Calculated properties

We ran DFT (r2SCAN) on the S–S complex (S_C–S_C) in carbon (space group Fd-3m) (charge -1, Cs symmetry) and found that its average S–C bond length over 2 bonds to the defect S is 1.651 Å and its net spin magnetic moment is 1 μ_B.